Computed values

| compound | space group | theory | average of the 6 shortest interatomic distances from the Pd site [angstrom] |
|---|---|---|---|
| PdGa2S4 | C2/m | rVV10 | 2.508 |